Calculated properties

Formula; Space group; Case; Functional; Third-order force as a percentage of the second-order force for classical thermal displacements; 100 × τ_4ph⁻¹/τ_total⁻¹ for heat-carrying modes; Percentage contribution of tunneling to thermal conductivity
monoclinic Ga2AlTe3; C2/m, #12; 300 K; r2SCAN+rVV10; 18; 8; 1
mullite-type LaMn2O5; -; 300 K; r2SCAN+U; 14; 2; 3
trigonal Sc2SeO6; P321, #150; 300 K; r2SCAN; 12; 3; 10
triclinic YMnGeO5; P-1, #2; 600 K; r2SCAN+U; 20; 21; 31
cubic CaMgIn2; Fm-3m, #225; 300 K; r2SCAN; 22; 20; 8
weberite-type Gd3NbO7; C2221, #20; 300 K; r2SCAN; 14; 25; 28
triclinic InSe3; P1, #1; 600 K; r2SCAN+rVV10; 29; 20; 18
BiPtScO6; P42nm; at 600 K; r2SCAN; 19; 12; 7